In the lab, NiSi2 (Fm-3m) shows a work function of 5.03 eV. RPBE//rev-vdW-DF2 predicts that the (111) surface of cubic nickel disilicide (NiSi2) [Fm-3m, cubic] (outer planes as cut: Si/Ni/Si/Si at depths of 0.0/0.8/1.6/3.1 Å) (remark: not checked against measurements) has a work function Φ of 4.5 eV.